Computed values

Compound; Space group; Theory; Result
CsBeP; C2/m; r2SCAN+rVV10; "nearest-neighbour Be–P distance 2.13 Å; nearest-neighbour Cs–Be distance 3.46 Å"
tetragonal BaMgAg2In; I-4m2; DFT (r2SCAN); cell volume per atom 26.6 Å3/atom
hexagonal BaCa3Rh; P63/mmc; DFT (r2SCAN); "logarithmic volume derivative of the magnetic moment -1.06; modulus of hydrostatic compression 15.1 GPa"
orthorhombic Ca2HfS4; Pbam; DFT (r2SCAN); bulk modulus 64 GPa
triclinic HgV2(P2O7)2; P-1; hybrid DFT (HSE06); "calculated smallest direct band-gap energy Eg,dir 2.71 eV; calculated electronic band gap Eg with SOC included 2.53 eV"
TlInPo2; I4/mcm; r2SCAN+rVV10; "avg. Bader vol. (Tl) 30.5 Å^3; avg. Bader vol. (In) 24.1 Å^3; avg. Bader vol. (Po) 41.7 Å^3"
CdI2; R-3m; r2SCAN+rVV10; "effective mass of holes in the a–b plane 1.1 m_0; hole effective mass along c 3.1 m_0"
monoclinic K3Sc2NpS6; C2/m; DFT (r2SCAN); "average K Bader charge 0.80 e; average Sc Bader charge 1.89 e; average Np Bader charge 1.90 e; average S Bader charge -1.35 e"